| Crystal | System | Method | Remark | C_Q (e²qQ/h) of ¹⁷O [MHz] |
|---|---|---|---|---|
| non-crystalline InGaZnO4 formed by cooling at 3 kelvin per picosecond | O atom (bonded to 2 In and 3 Zn; to 2 In and 2 Zn without the defect; 2.77 Å from the defect) at an O vacancy (charge 0; the missing O was bonded to 1 In, 1 Ga and 2 Zn; nearest metals Zn at 1.4 Å, Zn at 1.7 Å, In at 2.3 Å, Ga at 2.7 Å and Ga at 3.1 Å) | HSE06 on r2SCAN geometries | such values missed their lab check; a learned potential made the glass; includes a lasting rearrangement of the glass | -1.63 |